DFT (r2SCAN) run on Y3PtGa3 in P-1, zinc substituting for gallium (Zn_Ga) (next to 1 Ga and 3 Pt), 1 in 12 finished: substitutional energy = 0.6 eV
DFT (r2SCAN) run on CaPtIn5 in P4/mmm, iron substituting for platinum (Fe_Pt), 1 in 4 finished: substitutional energy = 2.2 eV
optB88-vdW run on Sr2Ag4BiSb3 in C222, Ga substituting for Sb (4-fold site), 1 in 9 (remark: doubtful: it includes the strain energy of another functional's geometry) finished: substitutional energy = 0.1 eV
PET-MAD-S 1.6 (machine-learned potential) run on BSi2P in I-42d, antimony substituting for phosphorus (Sb_P), 1 in 16 finished: substitutional energy = 1.9 eV
DFT (r2SCAN) run on ordered Mg0.2Hg0.8Te in Cm, indium substituting for mercury (In_Hg) (site 3 of 4), 1 in 12 (remark: doubtful) finished: substitutional energy = -0.2 eV
DFT-PBEsol run on SrMnSb2 in P4/nmm, tin substituting for antimony (Sn_Sb) (8-fold site), 1 in 16 (remark: not the ground state; doubtful) finished: substitutional energy = 0.4 eV
r²SCAN+SOC run on Ti4CP2N in P-3m1, sulfur substituting for phosphorus (S_P), 1 in 8 finished: substitutional energy = -1.1 eV
DFT (LDA) run on Ga2Te5 in I4/m, titanium substituting for tellurium (Ti_Te) (4-fold site), 1 in 40 (remark: doubtful: it includes the strain energy of another functional's geometry) finished: substitutional energy = 0.7 eV